formula & symmetry & system & functional & remark & EA [eV] & measured \\
\hline
CsMnInCl6 & P312 & (11-20) surface, 9.8 Å film & vdW-DF2 & - & 4.66 & - \\
ScSiSe3 & - & Tl_Si in a sheet, substituted fraction x = 1/8 & HISS & - & 5.19 & - \\
Ag3PTe4 & Pmn21 & (100) surface, 8.7 Å film & BLYP & - & 3.32 & - \\
tetragonal ordered Ge0.2Si0.8 (001) surface & I41/amd & 6.8-Å-thick slab passivated with hydrogen & LAK & - & 3.32 & - \\
orthorhombic Cu2SiS3 (100) surface & Cmc21 & 10.8 Å thick film & PBEsol & - & 3.66 & - \\
tetragonal TiPtO4 (110) surface & I41md & 13.8 Å thick film & r2SCAN+D3(BJ) & - & 6.45 & - \\
In2GaNSb2 & P3m1 & (11-20) surface, 6.2 Å film & r²SCAN & - & 4.48 & - \\
1T-SnSSe & - & two-dimensional structure, 3 layers thick & r2SCAN+D3(BJ) & doubtful & 5.74 & - \\
monoclinic AsP & P21/m & two-dimensional structure, 2 layers thick & vdW-DF2 & - & 4.32 & - \\
monoclinic Cd2HgTe3 (010) surface & Cc & 6.9 Å thick film & optB88-vdW & - & 4.07 & - \\
tetragonal CdS (110) surface & P42/mnm & 12.5 Å thick film & HSE06 & - & 4.82 & CdS (P63mc): electron affinity 4.5 eV (approximate value) \\
tetragonal CaB2C2 (100) surface & I4/mcm & 10.7 Å thick film & PBEsol & - & 4.05 & - \\
Na2PdH4 & I4/mmm & (100) surface, 13.1 Å film & LDA & - & 3.81 & - \\
monoclinic Y2LuScO6 (010) surface & P21/c & 10.9 Å thick film & HSE03 & - & 1.81 & - \\
tetragonal Fr2MgF4 (100) surface & I4/mmm & 6.3 Å thick film & r²SCAN & - & 1.12 & - \\
monoclinic AgAsO3 (110) surface & C2/m & 8.2 Å thick film & LDA & - & 5.14 & - \\